| compound | space group | method | average bond length from Al to its 12 closest atoms [Å] |
|---|---|---|---|
| YLu2AlLa12O4 | Pmm2 | r²SCAN | 3.592 |